First-principles data

aqueous conversion of [Mo(C4H3O6)(OH)(H2O)2] (octahedral, triplet, ligand bound by 1 alcohol O and 2 carboxyl O, protonated at alcohol O) to [Mo(C4H4O6)(OH)2(H2O)] (octahedral, triplet, ligand bound by 1 alcohol OH and 2 carboxyl O, protonated at alcohol O and coordinated alcohol O), balanced by liquid water; ligand, in any protonation state: L-tartrate by LC-ωPBE-D3(BJ)/SMD//B3LYP-D4 with no outer waters (remark: not checked against measurements) => standard Gibbs energy change at 25 °C 7.2 kJ/mol